Cs<sub>4</sub>AgI<sub>3</sub> in Cmmm, Se-on-I substitution (site 2 of 2), on 1 of 12 sublattice sites
functional: PET-OMat-S (machine-learned potential)
substitutional energy: 1.59 eV